Simulation summary

At the r2SCAN+rVV10 level, Ca3Au2Bi2 intermetallic [Immm] shows a G-modulus of 12 GPa and a modulus of elasticity of 32 GPa.